Simulation summary

PBEsol predicts that GaScY₂N₄ in #65 has a volume of 12.7 Å³/atom. PET-MAD-S 1.6 (machine-learned potential) predicts that C₁₄H₁₈Br₂At₂N₂ in #2 (at 1.5 GPa) has a volume of 11.4 Å³/atom. PBEsol predicts that Cu₂Cd₄S₅O in #12 (at 10 GPa) has a volume of 16.0 Å³/atom. PBEsol gives Mg2In3MnS8 in R-3m a volume of 21.3 Å³/atom. PBEsol predicts that Cr4HfSe8 in P-3m1 has a volume of 19.5 Å³/atom. HSE06 predicts that Hf2Al in Cmcm has a volume of 20.2 Å³/atom. BEEF-vdW gives α-oxygen in #12 (+1% uniaxial strain along [010]) a volume of 18.6 Å³/atom. r²SCAN gives CuMg₄Se₅ in #71 a volume of 19.7 Å³/atom.